DFT results

Crystal  Symmetry  Method  Remark  ΔE_mix vs. P4/mmm Ru2ZnGe and P4/mmm Fe2ZnGe [meV atom⁻¹]
FeRuZnGe  I4/mmm  PET-OMat-S (machine-learned potential)  doubtful: the cell and its end members may not have kept one structure  6.470